Calculated properties

pristine Cu(111), reaction TiI4 → TiI3* + I* at a full inhibitor layer of aniline (bound by aniline → C6H6N* + ½ H2; 5.4 per nm²), less one molecule per cell,, in-plane cell area 1.48 nm², pressure of the gas 10 Pa by transition-state theory on r2SCAN+rVV10 (remark: not checked against measurements; the product can fall back, so it assumes a further step that takes 1 s; with estimated vibrations) -> log10 of the net rate per site in s⁻¹, ignoring competing reactions (250 °C) -6.4, log10 of the net rate per site in s⁻¹, ignoring competing reactions (400 °C) -7.8, log10 of the net rate per site in s⁻¹, ignoring competing reactions (550 °C) -8.7
amorphous HfO2 with 6.7 F per nm², reaction Ru(tmm)(CO)3 → Ru(tmm)(CO)2* + CO (Ru(tmm)(CO)3 = tricarbonyl(trimethylenemethane)ruthenium) at a full inhibitor layer of butanethiol (bound by BuSH + F* → C4H9S* + HF; 4.2 per nm²), less one molecule per cell,, 1.19 nm² cell, gas at 10 Pa by transition-state theory on ωB97M-V//r2SCAN+rVV10 (remark: not checked against measurements; one patch of a glass that a learned potential made; the slab has a lower form; with estimated vibrations) -> log10 of the net rate per site in s⁻¹, ignoring competing reactions (150 °C) -12.4, log10 of the net rate per site in s⁻¹, ignoring competing reactions (250 °C) -10.3, log10 of the net rate per site in s⁻¹, ignoring competing reactions (350 °C) -8.7
bare TiN(100) slab, reaction Mo(CO)6 → Mo(CO)5* + CO* at a full inhibitor layer of butanal (bound by butanal → C4H7O* + ½ H2; 5.6 per nm²), in-plane cell area 1.78 nm², pressure of the gas 10 Pa by transition-state theory on r2SCAN+rVV10 (remark: not checked against measurements; from a constrained structure, not a true saddle; the product can fall back, so it assumes a further step that takes 1 s; with estimated vibrations) -> log10 of the net rate per site in s⁻¹, ignoring competing reactions (150 °C) -33.4, log10 of the net rate per site in s⁻¹, ignoring competing reactions (250 °C) -30.0, log10 of the net rate per site in s⁻¹, ignoring competing reactions (350 °C) -27.7
pristine W(110), reaction [C8H17O3P]H* + Hf(NMe2)4 → [C8H17O3P]Hf(NMe2)3* + HNMe2 (Hf(NMe2)4 = tetrakis(dimethylamido)hafnium) at a full inhibitor layer of octylphosphonic acid (bound by OctPO3H2 → PC8H18O3* + ½ H2; 5.4 per nm²), less one molecule per cell,, in-plane cell area 1.48 nm², pressure of the gas 10 Pa by transition-state theory on r2SCAN+rVV10 (remark: not checked against measurements; from a constrained structure, not a true saddle; the final products' energy is unknown; the reference layer relaxed to a lower form; with estimated vibrations) -> log10 of the net rate per site in s⁻¹, ignoring competing reactions (150 °C) -66.1, log10 of the net rate per site in s⁻¹, ignoring competing reactions (250 °C) -54.8, log10 of the net rate per site in s⁻¹, ignoring competing reactions (350 °C) -47.0
amorphous SiO2 with 4.1 OH per nm², reaction O-[C6H15Si]* + HfCl4 → O-HfCl3* + [C6H15Si]Cl at a full inhibitor layer of (tert-butyl)(dimethylamino)dimethylsilane (bound by SiMe2(tBu)(NMe2) + H* → SiC6H15* + C2H7N; 2.1 per nm²), 1.45 nm² cell, gas at 10 Pa by transition-state theory on rev-vdW-DF2//r2SCAN+rVV10 (remark: not checked against measurements; one patch of a glass that a learned potential made; the slab has a lower form; with estimated vibrations) -> log10 of the net rate per site in s⁻¹, ignoring competing reactions (150 °C) -22.9, log10 of the net rate per site in s⁻¹, ignoring competing reactions (250 °C) -18.7, log10 of the net rate per site in s⁻¹, ignoring competing reactions (350 °C) -15.8
(3 OH + 1 H$_{2}$O) per 4 top Ga atoms on GaN(0001), reaction O-H* + RuO4 → O-RuO3(OH)*, in-plane cell area 1.05 nm², pressure of the gas 10 Pa by transition-state theory on optB88-vdW//r2SCAN+rVV10 (remark: r2SCAN+rVV10 missed its lab check on sticking probabilities; a higher saddle may lie on the way; a lower path may exist; other bonds change too; the polar slab has an unscreened field; the product can fall back, so it assumes a further step that takes 1 s; the slab has a lower form) -> log10 of the net rate per site in s⁻¹, ignoring competing reactions (150 °C) -17.4, log10 of the net rate per site in s⁻¹, ignoring competing reactions (250 °C) -16.6, log10 of the net rate per site in s⁻¹, ignoring competing reactions (350 °C) -16.0, log10 of the net rate per site in s⁻¹, ignoring competing reactions (450 °C) -15.6
pristine Ru(0001), reaction SiH2(NEt2)2 → C8H21N2Si* + H* (by C-H scission; SiH2(NEt2)2 = bis(diethylamino)silane) at a full inhibitor layer of butanethiol (bound by BuSH → C4H9S* + ½ H2; 5.7 per nm²), in-plane cell area 1.57 nm², pressure of the gas 10 Pa by transition-state theory on optB88-vdW//r2SCAN+rVV10 (remark: not checked against measurements; a higher saddle may lie on the way; an unconfirmed saddle; assumes that the H is carried off; the inhibitors move aside, over an unknown barrier; with estimated vibrations) -> log10 of the net rate per site in s⁻¹, ignoring competing reactions (150 °C) -31.0, log10 of the net rate per site in s⁻¹, ignoring competing reactions (250 °C) -25.8, log10 of the net rate per site in s⁻¹, ignoring competing reactions (350 °C) -22.2
bare NiAl(110), reaction Ru(dmbd)(CO)3 → Ru(dmbd)(CO)2* + CO* (Ru(dmbd)(CO)3 = tricarbonyl(2,3-dimethylbutadiene)ruthenium), 0.92 nm² cell, gas at 10 Pa by transition-state theory on optB88-vdW//r2SCAN+rVV10 (remark: r2SCAN+rVV10 missed its lab check on sticking probabilities; a higher saddle may lie on the way; the adsorbed molecule has a nearly broken bond; the product can fall back, so it assumes a further step that takes 1 s) -> log10 of the net rate per site in s⁻¹, ignoring competing reactions (150 °C) 4.2, log10 of the net rate per site in s⁻¹, ignoring competing reactions (250 °C) 2.0, log10 of the net rate per site in s⁻¹, ignoring competing reactions (350 °C) -1.0, log10 of the net rate per site in s⁻¹, ignoring competing reactions (450 °C) -3.1
native cobalt oxide, modelled as wurtzite CoO(0001) with 5.7 bridging OH/nm², reaction Mo(NtBu)2(NMe2)2 → Mo(NtBu)2(NMe2)* + NMe2* (Mo(NtBu)2(NMe2)2 = bis(tert-butylimido)bis(dimethylamido)molybdenum), in-plane cell area 1.40 nm², pressure of the gas 10 Pa by transition-state theory on optB88-vdW//r2SCAN+rVV10 (remark: r2SCAN+rVV10 missed its lab check on sticking probabilities; a lower path may exist; the product can fall back, so it assumes a further step that takes 1 s; this method nearly closes the oxide's gap; with estimated vibrations) -> log10 of the net rate per site in s⁻¹, ignoring competing reactions (150 °C) 0.4, log10 of the net rate per site in s⁻¹, ignoring competing reactions (250 °C) -2.4, log10 of the net rate per site in s⁻¹, ignoring competing reactions (350 °C) -5.1, log10 of the net rate per site in s⁻¹, ignoring competing reactions (450 °C) -7.1
amorphous MoO$_{3}$ slab with a surface OH density of 4.1 per nm², modeling the native oxide on molybdenum, reaction [C5H5N]* + Ru(tmm)(CO)3 → [C5H5N]Ru(tmm)(CO)2* + CO (Ru(tmm)(CO)3 = tricarbonyl(trimethylenemethane)ruthenium) at a full inhibitor layer of pyridine (bound by pyridine → C5H4N* + H*; 2.0 per nm²), in-plane cell area 1.46 nm², pressure of the gas 10 Pa by transition-state theory on optB88-vdW//r2SCAN+rVV10 (remark: not checked against measurements; a structure isn't fully relaxed; from a constrained structure, not a true saddle; one patch of a glass that a learned potential made; with estimated vibrations) -> log10 of the net rate per site in s⁻¹, ignoring competing reactions (150 °C) -16.3, log10 of the net rate per site in s⁻¹, ignoring competing reactions (250 °C) -13.3, log10 of the net rate per site in s⁻¹, ignoring competing reactions (350 °C) -11.2
Ru(0001) surface covered by disordered RuO$_{2}$ with 3.8 OH/nm² (Ru native-oxide model), reaction [C5H5N]* + Ru(tmm)(CO)3 → [C5H5N]Ru(tmm)(CO)2* + CO (Ru(tmm)(CO)3 = tricarbonyl(trimethylenemethane)ruthenium) at a full inhibitor layer of pyridine (bound by pyridine → pyridine*; 1.9 per nm²), in-plane cell area 1.57 nm², pressure of the gas 10 Pa by transition-state theory on optB88-vdW//r2SCAN+rVV10 (remark: not checked against measurements; an upper limit; from a constrained structure, not a true saddle; its electronic state is in doubt; one patch of a glass that a learned potential made; other bonds change too; the final products' energy is unknown; the reference layer relaxed to a lower form; the true top may be higher; with estimated vibrations) -> log10 of the net rate per site in s⁻¹, ignoring competing reactions (150 °C) -20.9, log10 of the net rate per site in s⁻¹, ignoring competing reactions (250 °C) -17.0, log10 of the net rate per site in s⁻¹, ignoring competing reactions (350 °C) -14.4
non-crystalline Al$_{2}$O$_{3}$ with 7.2 surface OH groups per square nanometer, reaction [C8H17O3P]H* + MoO2Cl2 → [C8H17O3P]MoO2Cl* + HCl at a full inhibitor layer of octylphosphonic acid (bound by OctPO3H2 → OctPO3H2*; 4.5 per nm²), in-plane cell area 1.11 nm², pressure of the gas 10 Pa by transition-state theory on optB88-vdW//r2SCAN+rVV10 (remark: not checked against measurements; a chelated product may be lower; from a constrained structure, not a true saddle; one patch of a glass that a learned potential made; the constraint may raise the top; the products lie above the transition state; the reference layer relaxed to a lower form; the slab has a lower form; with estimated vibrations) -> log10 of the net rate per site in s⁻¹, ignoring competing reactions (250 °C) -10.9, log10 of the net rate per site in s⁻¹, ignoring competing reactions (400 °C) -8.5, log10 of the net rate per site in s⁻¹, ignoring competing reactions (550 °C) -6.9
bare C54-TiSi2(001), reaction C4H12NSi* + H2O → C4H13NSi + OH* at a full inhibitor layer of bis(dimethylamino)dimethylsilane (bound by SiMe2(NMe2)2 → SiC4H12N* + C2H6N*; 1.3 per nm²), 1.57 nm² cell, gas at 10 Pa by transition-state theory on optB88-vdW//r2SCAN+rVV10 (remark: r2SCAN+rVV10 missed its lab check on layers' densities and losses; the slab has a lower form) -> log10 of the net rate per site in s⁻¹, ignoring competing reactions (150 °C) 4.0, log10 of the net rate per site in s⁻¹, ignoring competing reactions (250 °C) 3.6, log10 of the net rate per site in s⁻¹, ignoring competing reactions (350 °C) 3.3, log10 of the net rate per site in s⁻¹, ignoring competing reactions (450 °C) 3.0
bare TaN(100), cubic phase, distorted, reaction Ta(NMe2)5 → Ta(NMe2)4* + NMe2* (Ta(NMe2)5 = pentakis(dimethylamido)tantalum) at a full inhibitor layer of acetic acid (bound by AcOH → C2H3O2* + ½ H2; 5.2 per nm²), less one molecule per cell,, in-plane cell area 1.54 nm², pressure of the gas 10 Pa by transition-state theory on rev-vdW-DF2//r2SCAN+rVV10 (remark: not checked against measurements; a product has no bond to the surface, and might desorb; from a constrained structure, not a true saddle; its electronic state is in doubt; the ideal slab's distortion is peculiar to this cell; the product can fall back, so it assumes a further step that takes 1 s; with estimated vibrations) -> log10 of the net rate per site in s⁻¹, ignoring competing reactions (150 °C) -17.8, log10 of the net rate per site in s⁻¹, ignoring competing reactions (250 °C) -15.5, log10 of the net rate per site in s⁻¹, ignoring competing reactions (350 °C) -14.4
native oxide of tungsten, modeled as amorphous WO$_{3}$ with 4.1 OH per nm², reaction Ru(tmm)(CO)3 → Ru(tmm)(CO)2* + CO (Ru(tmm)(CO)3 = tricarbonyl(trimethylenemethane)ruthenium) at a full inhibitor layer of 3-hexyne (bound by hexyne + H* → C6H11*; 2.7 per nm²), in-plane cell area 1.46 nm², pressure of the gas 10 Pa by transition-state theory on HSE06-D3(BJ)//r2SCAN+rVV10 (remark: not checked against measurements; from a constrained structure, not a true saddle; one patch of a glass that a learned potential made; with estimated vibrations) -> log10 of the net rate per site in s⁻¹, ignoring competing reactions (150 °C) -22.9, log10 of the net rate per site in s⁻¹, ignoring competing reactions (250 °C) -18.6, log10 of the net rate per site in s⁻¹, ignoring competing reactions (350 °C) -15.7
bare Mo(110), reaction AlCl3 → AlCl2* + Cl* at a full inhibitor layer of (dimethylamino)trimethylsilane (bound by SiMe3(NMe2) → SiC5H14N* + ½ H2; 2.0 per nm²), 1.54 nm² cell, gas at 10 Pa by transition-state theory on r2SCAN+rVV10 (remark: not checked against measurements; a higher saddle may lie on the way; other bonds change too; the inhibitors move aside, over an unknown barrier; with estimated vibrations) -> log10 of the net rate per site in s⁻¹, ignoring competing reactions (150 °C) 4.3, log10 of the net rate per site in s⁻¹, ignoring competing reactions (250 °C) 4.3, log10 of the net rate per site in s⁻¹, ignoring competing reactions (350 °C) 4.3
hydroxylated monoclinic ZrO2(-111), with 4.5 bridging OH per nm², carrying the product of O-H* + MoOF4 → O-MoOF3* + HF, reaction MoOF3* + H2 → MoHOF2* + HF, 1.33 nm² cell, gas at 10 Pa by transition-state theory on HSE06-D3(BJ)//r2SCAN+rVV10 (remark: not checked against measurements; includes a rearrangement of the surface; the saddle may be that of another motion) -> log10 of the net rate per site in s⁻¹, ignoring competing reactions (150 °C) -10.4, log10 of the net rate per site in s⁻¹, ignoring competing reactions (250 °C) -7.8, log10 of the net rate per site in s⁻¹, ignoring competing reactions (350 °C) -6.1, log10 of the net rate per site in s⁻¹, ignoring competing reactions (450 °C) -4.8
amorphous Ta2O5 with 4.7 OH per nm², reaction [C2H3O2]* + MoCl5 → Cl* + [C2H3O2]MoCl4* at a full inhibitor layer of acetic acid (bound by AcOH + OH* → C2H3O2* + H2O; 3.9 per nm²), less one molecule per cell,, 1.27 nm² cell, gas at 10 Pa by transition-state theory on HSE06-D3(BJ)//r2SCAN+rVV10 (remark: not checked against measurements; a higher saddle may lie on the way; an unconfirmed saddle; in the adsorbed product the ligand only bridges to the surface; one patch of a glass that a learned potential made; other bonds change too; the product can fall back, so it assumes a further step that takes 1 s; the slab has a lower form; with estimated vibrations) -> log10 of the net rate per site in s⁻¹, ignoring competing reactions (400 °C) -2.7, log10 of the net rate per site in s⁻¹, ignoring competing reactions (550 °C) -4.2